r²SCAN gives AlLi₃O₂ in P3̄m1 a magnetic moment per atom of 0.00 μB per atom.